Calculated properties

brookite TiO2(210) (Pbca, free-standing slab, 4 cation layers), indices in the a, b, c = 9.2, 5.4, 5.1 Å setting, adsorbate-free
functional: LDA on r²SCAN+rVV10 geometries
remark: not checked against measurements; these methods wrongly put other TiO2 phases below rutile
energy relative to the bulk rutile (P42/mnm) phase: 242.8 meV per cation
energy of the crystal that it was cut from relative to the bulk rutile (P42/mnm) phase: -31.7 meV per cation